Simulation summary

Compound & System & Method & Frequency at 50% cumulative lattice thermal conductivity [cm-1] & Frequency at 90% cumulative lattice thermal conductivity [cm-1] \\
\hline
YSAG (yttrium scandium aluminium garnet) & T/K = 600 & r²SCAN & 60 & 217 \\